Computed values

- SrPtSn [P213]: LDA ΔEf -0.79 eV atom⁻¹
- AgScInAl [Pmmm]: AM05 ΔEf -0.33 eV atom⁻¹
- Sn3WS6Se2 [Pm, No. 6]: LDA (remark: doubtful: it includes the strain energy of another functional's geometry) ΔEf -0.57 eV atom⁻¹
- beta-BiI: rev-vdW-DF2 ΔEf -0.51 eV atom⁻¹ [measured: formation enthalpy -0.289 eV/atom (298 K)]
- SnTiHfS6 [R-3, No. 148], R-3-type order, 0% pairs of dissimilar atoms: rev-vdW-DF2 ΔEf -1.17 eV atom⁻¹
- GaZnAg2Y4 [R-3m, No. 166]: r2SCAN+rVV10 ΔEf -0.45 eV atom⁻¹
- WMoBa2O6 [Fm-3m, No. 225]: PBEsol (remark: doubtful) ΔEf -2.55 eV atom⁻¹
- AgPd3Nb2 [P4mm, No. 99]: LAK (remark: doubtful: it includes the strain energy of another functional's geometry) ΔEf -0.05 eV atom⁻¹
- NbWAl10 [P312]: AM05 (remark: doubtful: it includes the strain energy of another functional's geometry) ΔEf -0.19 eV atom⁻¹
- Fe3Al2Ge [P-3m1]: LDA ΔEf -0.41 eV atom⁻¹
- Cr4C3O [Cmmm, No. 65]: optPBE-vdW (remark: doubtful: it includes the strain energy of another functional's geometry) ΔEf -0.28 eV atom⁻¹
- Ni8AuPdV2 [P-4m2, No. 115]: rVV10 (remark: doubtful: it includes the strain energy of another functional's geometry) ΔEf -0.05 eV atom⁻¹